Computed values

2H-AlN, Hf–B complex (Hf$_{Al}$–B$_{Al}$), charge 0, spin 1/2, about C1 symmetry, nucleus: N with 4 Al at 1.89 to 1.92 Å, 3.54 Å from the atom with the most spin | PBEsol on HSE06 geometries | isotropic ¹⁴N hfcc: 25.6 MHz | ¹⁴N anisotropic hyperfine constant b (A∥ = a + 2b): 1.07 MHz | ¹⁴N NQCC: 0.34 MHz | atomic spin population (Voronoi partitioning): 0.047 electrons